Simulation summary

V2N (P-31m), interstitial O (O_i) diffusion, at the highest saddle for diffusion in three dimensions, O next to 6 V, host N displaced off the lattice sites by r²SCAN => minimum O-V distance 1.99 angstrom, O–vacancy distance (vacancy on the nearest ideal N site) 0.05 angstrom